Computed values

At the r²SCAN+rVV10 level, antipolar Pbca-HfO2 with 12.5% of the host cations replaced by terbium and 3.12% of the oxygen sites left vacant to compensate (fully relaxed Hf28Tb4O62 supercell, one special quasi-random structure) shows an effective coordination number of Tb of 6.7, a mean bond length of Tb of 2.303 Å, an effective coordination number of Hf of 6.6, a mean bond length of Hf of 2.126 Å, an effective coordination number of O of 3.4 and a mean bond length of O of 2.138 Å. At the PBEsol on r²SCAN geometries level, vacancy-mediated iron diffusion in hexagonal WC (tungsten monocarbide) (P-6m2, #187) (C-site substitutional–vacancy pair, vacancy also on the C site) (remark: the same calculation in r2SCAN missed its lab check; an upper bound; a lower path may be missing) shows an activation energy of diffusion at a fixed vacancy concentration of 1.57 eV.